Relaxed structures from a DFT study of these cases:
- a Si dangling bond (backed by two C and one N) with added O near the interface of nitrided SiO2 on 4H-SiC(11-20)
- a Si dangling bond (backed by two C and one N) near the interface of nitrided SiO2 on 4H-SiC(11-20)

They can include metastable forms and reference structures, such as a clean host or a free molecule. Learned potentials proposed many of the starting structures, and made any amorphous part.

A periodic cell (C68H3N12O61Si107, charge -1), relaxed in HSE06:
251
Lattice="10.6618 0 0 0 10.0772 0 0.2082 1.0451 27.3764" pbc="T T T"
Si 2.619 0.182 0.611
C 2.722 2.126 0.589
Si 0.884 2.852 0.562
Si 9.966 5.37 0.688
Si 6.202 7.814 0.726
C 6.288 9.683 0.736
Si 8.002 0.389 0.754
Si 6.26 2.839 0.809
Si 4.59 5.273 0.807
Si 0.938 7.836 0.803
N 7.833 2.127 0.947
N 0.875 4.641 0.883
N 6.211 4.593 0.926
N 4.636 7.026 0.93
N 10.021 7.129 0.936
N 1.008 9.59 0.887
C 8.935 4.657 2.136
C 3.612 9.651 2.144
Si 0.073 0.247 2.181
Si 5.364 0.26 2.22
C 0.047 2.124 2.168
Si 3.567 2.733 2.207
Si 8.928 2.763 2.174
C 3.58 4.633 2.244
Si 1.812 5.258 2.211
Si 7.171 5.273 2.211
C 1.884 7.143 2.245
C 7.21 7.162 2.167
Si 3.649 7.747 2.221
Si 8.987 7.791 2.195
C 8.961 9.691 2.179
C 5.337 2.14 2.273
Si 2.713 0.212 3.716
Si 8.069 0.246 3.741
C 2.69 2.11 3.745
Si 0.913 2.743 3.725
Si 9.825 5.272 3.726
Si 6.302 7.791 3.737
C 6.286 9.684 3.745
C 8.062 2.146 3.763
Si 6.273 2.759 3.771
C 0.936 4.637 3.769
C 6.285 4.654 3.775
Si 4.495 5.266 3.769
C 4.523 7.168 3.781
C 9.834 7.174 3.767
Si 0.961 7.787 3.762
C 0.936 9.678 3.757
Si 0.06 0.236 5.287
Si 5.393 0.234 5.276
C 0.049 2.128 5.294
C 5.379 2.128 5.301
Si 3.597 2.743 5.276
Si 8.939 2.755 5.291
C 3.604 4.634 5.302
C 8.94 4.645 5.282
Si 1.827 5.266 5.288
Si 7.167 5.277 5.294
C 1.846 7.164 5.301
C 7.179 7.171 5.285
Si 3.622 7.791 5.294
Si 8.953 7.795 5.289
C 3.614 9.68 5.275
C 8.945 9.683 5.289
C 2.715 2.128 6.828
C 8.046 2.132 6.836
Si 0.939 2.751 6.819
Si 6.27 2.756 6.824
C 0.943 4.64 6.832
C 6.275 4.645 6.833
Si 4.498 5.271 6.825
Si 9.832 5.275 6.814
C 4.508 7.168 6.835
C 9.84 7.169 6.828
Si 0.953 7.792 6.821
Si 6.283 7.794 6.812
C 0.948 9.68 6.835
C 6.278 9.682 6.819
Si 2.722 10.312 6.813
Si 8.055 10.316 6.818
C 7.175 7.17 8.348
Si 5.388 10.316 8.346
C 5.379 2.132 8.358
C 10.713 2.128 8.364
Si 3.604 2.754 8.361
Si 8.937 2.753 8.364
C 3.607 4.643 8.364
C 8.94 4.642 8.359
Si 1.832 5.273 8.356
Si 7.167 5.277 8.356
C 1.844 7.168 8.356
Si 3.618 7.794 8.361
Si 8.95 7.793 8.351
C 3.611 9.684 8.361
C 8.946 9.682 8.361
Si 10.721 10.313 8.368
C 2.711 2.131 9.912
C 8.042 2.132 9.908
Si 0.932 2.749 9.897
Si 6.266 2.759 9.883
C 0.94 4.639 9.894
C 6.275 4.648 9.895
Si 4.501 5.277 9.889
Si 9.826 5.271 9.891
C 4.515 7.174 9.901
C 9.844 7.166 9.885
Si 0.959 7.791 9.883
Si 6.29 7.797 9.875
C 0.949 9.68 9.922
C 6.281 9.685 9.878
Si 2.724 10.312 9.901
Si 8.057 10.315 9.892
C 5.381 2.145 11.415
C 10.703 2.125 11.434
Si 3.593 2.761 11.447
C 8.925 4.637 11.438
C 3.62 4.654 11.427
Si 1.835 5.264 11.417
Si 7.153 5.283 11.427
C 1.855 7.171 11.406
C 7.183 7.179 11.405
Si 3.635 7.796 11.438
Si 8.969 7.796 11.412
C 3.614 9.693 11.448
C 8.943 9.688 11.435
Si 5.401 10.321 11.403
Si 8.92 2.742 11.452
Si 10.72 10.305 11.468
Si 9.846 5.281 12.942
C 9.896 7.168 12.941
C 6.298 9.69 12.942
C 2.665 2.142 13.029
C 8.019 2.124 13.03
Si 0.889 2.717 12.995
Si 6.25 2.768 12.965
C 0.931 4.622 12.962
C 6.267 4.659 13.005
Si 4.482 5.287 12.981
C 4.559 7.169 13.003
Si 1.001 7.787 12.955
Si 6.325 7.795 12.957
Si 2.708 10.335 12.99
Si 8.075 10.296 12.997
C 0.954 9.675 13.071
N 5.221 2.14 14.238
N 2.02 7.103 14.218
N 10.573 2.003 14.307
N 3.49 4.624 14.293
N 7.332 7.136 14.252
N 9.016 9.576 14.333
Si 1.882 5.371 14.388
Si 7.245 5.381 14.447
Si 8.942 7.814 14.412
Si 5.348 10.456 14.354
Si 8.994 2.766 14.517
Si 3.642 2.873 14.453
C 9 4.669 14.529
Si 3.592 7.821 14.46
C 3.652 9.686 14.464
Si 10.6 10.33 14.555
H 3.144 10.04 15.369
O 6.341 10.122 15.572
O 0.917 5.162 15.705
O 9.646 7.112 15.723
H 8.418 2.275 15.787
O 6.467 4.946 15.795
Si 9.981 5.505 15.896
O 4.174 7.327 15.892
O 3.15 2.529 15.984
O 0.439 9.92 16.08
O 4.155 4.685 17.102
Si 5.734 5.056 17.21
Si 6.381 10.024 17.154
Si 3.334 3.329 17.399
O 9.54 5.073 17.389
Si 4.623 7.6 17.416
O 5.125 9.122 17.604
O 7.757 9.355 17.593
Si 0.53 9.991 17.716
O 6.391 1.422 17.755
O 5.823 6.569 17.752
O 0.412 1.46 18.13
O 1.904 3.587 18.07
O 6.401 4.005 18.229
O 1.943 9.432 18.269
O 3.408 7.339 18.441
O 4.217 2.518 18.494
O 10.062 9.179 18.556
Si 5.823 2.575 18.703
Si 0.949 2.684 19.019
Si 9.867 5.045 18.971
Si 8.514 9.305 19.012
O 0.421 6.067 19.297
Si 2.737 8.503 19.339
O 10.316 3.56 19.415
O 7.878 8.04 19.783
O 8.61 5.517 19.882
O 8.256 10.608 19.944
O 3.949 9.283 20.056
O 6.301 2.34 20.205
O 1.801 2.202 20.291
O 1.778 7.903 20.493
Si 0.639 6.795 20.735
Si 8.42 6.882 20.759
Si 7.198 1.226 20.967
O 9.885 7.43 21.207
O 6.139 10.16 21.435
Si 4.558 9.782 21.466
O 3.746 1.048 21.784
Si 2.359 1.856 21.76
O 0.988 5.71 21.874
O 7.451 6.641 22.012
O 8.033 1.994 22.115
O 1.198 0.969 22.466
O 4.302 8.609 22.539
O 2.704 3.173 22.626
O 9.67 4.114 22.665
O 6.992 4.249 22.925
Si 8.304 3.296 23.059
Si 0.176 5.15 23.173
Si 6.833 5.823 23.288
O 5.299 6.338 23.541
Si 4.927 7.907 23.853
O 10.182 6.36 23.987
O 6.372 8.558 24.079
Si 1.039 10.861 24.071
Si 2.354 3.405 24.204
O 1.261 4.562 24.177
O 10.15 10.816 24.436
O 1.857 9.564 24.545
O 8.517 2.81 24.584
O 7.689 6.012 24.651
O 1.768 2.027 24.773
O 8.88 8.278 25.005
O 7.579 10.546 24.968
O 3.629 3.773 25.105
Si 9.096 6.681 25.12
O 3.978 8.237 25.128
Si 8.898 1.378 25.218
Si 7.44 8.969 25.194
Si 2.819 9.176 25.784
O 9.492 6.21 26.601
O 6.929 8.442 26.629
O 3.371 10.485 26.628
O 0.278 3.55 26.682
Si 4.032 3.987 26.653
O 9.109 1.24 26.8
O 1.884 8.364 26.822
O 5.591 3.472 26.859
O 4.119 5.616 26.877
H 5.964 11.076 27.219
